crystal & space group & case & method & remark & result & measured \\
\hline
Co6Sn5Al & Cmmm & on the lattice of Co6Ga5Al & r2SCAN+rVV10 & - & density of states within about 0.4 eV of the Fermi level 0.749 states/eV per atom & - \\
CoCa₂O₃ & No. 71 & on the lattice of Ca2MnO3 & WC & - & density of states within about 0.4 eV of the Fermi level 0.624 states/eV per atom; largest spin moment on one atom 2.487 μB & - \\
Mo₂C & No. 62 & - & LDA & - & density of states within about 0.4 eV of the Fermi level 0.516 states/eV per atom & - \\
HoSe & No. 139 & - & r²SCAN & - & density of states within about 0.4 eV of the Fermi level 1.609 states/eV per atom; largest spin moment on one atom 3.570 μB & - \\
MoSrO₃ & No. 74 & +0.8% biaxial strain in the (001) plane & HSE & - & density of states within about 0.4 eV of the Fermi level 0.308 states/eV per atom; energy relative to the unstrained cell 1.489 meV/atom; mean in-plane stress, positive in tension 2.429 GPa & - \\
GaRhZr & No. 62 & - & r2SCAN+SOC & - & density of states within about 0.4 eV of the Fermi level 0.531 states/eV per atom; energy relative to the P-62m structure 24.96 meV/atom & - \\
SnCdCu₄S₆ & No. 10 & - & HSE12s & - & density of states within about 0.4 eV of the Fermi level 0.250 states/eV per atom & - \\
Sn₅Ru₆P & No. 71 & - & optB88-vdW & - & density of states within about 0.4 eV of the Fermi level 0.627 states/eV per atom & - \\
SnFe & No. 12 & spins alternating (010) planes & BEEF-vdW & - & density of states within about 0.4 eV of the Fermi level 0.830 states/eV per atom; largest spin moment on one atom 2.082 μB & SnFe (hexagonal, P6/mmm): ordered moment = 1.5 μB (for Fe, neutron diffraction) \\
SnSi₂ & No. 53 & +3% uniaxial strain along [010], other dimensions held & r²SCAN & - & density of states within about 0.4 eV of the Fermi level 0.130 states/eV per atom; energy relative to the unstrained cell 8.284 meV/atom; uniaxial stress, positive in tension 3.627 GPa & - \\
Pt7Ni3 & C2/m & no spin & GGA-PBEsol & - & density of states within about 0.4 eV of the Fermi level 1.723 states/eV per atom; energy relative to the ferromagnetic start 21.73 meV per Ni atom & - \\
In₂La & No. 65 & on the lattice of CeIn2 & GGA-PBEsol & doubtful & density of states within about 0.4 eV of the Fermi level 0.632 states/eV per atom & - \\
TaTi₃C₃ & No. 63 & +1.6% biaxial strain in the (010) plane & HSEsol+SOC & - & density of states within about 0.4 eV of the Fermi level 0.303 states/eV per atom & - \\
Mo₃NbSe₇Te & No. 156 & - & rev-vdW-DF2 & - & density of states within about 0.4 eV of the Fermi level 0.286 states/eV per atom & - \\
Ti2CrCoPt2Al2 & P4mm & - & GGA-PBEsol & - & density of states within about 0.4 eV of the Fermi level 0.624 states/eV per atom; spin polarisation near the Fermi level -0.46 %; largest spin moment on one atom 0.772 μB; energy relative to the P-4m2 order 46.61 meV/atom & - \\
SnNbHfS₆ & No. 149 & - & SCAN+rVV10 & - & density of states within about 0.4 eV of the Fermi level 0.230 states/eV per atom & - \\
Ta₆Al₂HfC₆ & No. 71 & - & r²SCAN & - & density of states within about 0.4 eV of the Fermi level 0.360 states/eV per atom & - \\
RuIr₃O₈ & No. 71 & +1% uniaxial strain along [100] & HSE & - & density of states within about 0.4 eV of the Fermi level 0.337 states/eV per atom; energy relative to the unstrained cell 1.698 meV/atom; uniaxial stress, positive in tension 5.363 GPa & - \\
Ni₅Pt₃Ge₃Si₅ & No. 8 & at 6 GPa & HISS & - & density of states within about 0.4 eV of the Fermi level 0.215 states/eV per atom & - \\
Ga₁₀Cu₂MoW₃ & No. 123 & on the lattice of W3MoCu2Al10 & GGA-PBEsol & - & density of states within about 0.4 eV of the Fermi level 0.253 states/eV per atom & - \\
Ti12FeCo3 & C2/m & -2% biaxial strain in the (001) plane & r²SCAN & - & density of states within about 0.4 eV of the Fermi level 1.089 states/eV per atom; energy relative to the unstrained cell 10.29 meV/atom; mean in-plane stress, positive in tension -5.046 GPa & - \\
RuCoFeGe & No. 156 & P3m1 order with 33% unlike pairs & LDA & - & density of states within about 0.4 eV of the Fermi level 1.065 states/eV per atom; spin polarisation near the Fermi level -36.68 %; largest spin moment on one atom 2.732 μB & - \\
Ti₃Y₅N₈ & No. 166 & -0.8% uniaxial strain along [1-100] & r²SCAN & - & density of states within about 0.4 eV of the Fermi level 0.274 states/eV per atom; energy relative to the unstrained cell 0.855 meV/atom; uniaxial stress, positive in tension -2.783 GPa & - \\
Zr₆GeSb₂ & No. 189 & P-62m order with 50% unlike pairs & r2SCAN-L & - & density of states within about 0.4 eV of the Fermi level 0.606 states/eV per atom & - \\